Calculated properties

Zn18Ga3Al20As19S20 in Cm, monoclinic
functional: r²SCANh
E_f: -0.77 eV per atom

GeS2 in I-42d, tetragonal
functional: r2SCAN meta-GGA
electronic part of the relative permittivity at the r²SCAN level: 5.20

ThPt12 in I4/mmm, tetragonal, (110) slab, differently terminated
functional: r2SCAN meta-GGA
surface energy σ: 1.68 J/m2

NiPd2Sn6 in P-3m1, trigonal
functional: r2SCAN meta-GGA
total magnetic moment per atom: 0.00 μB per atom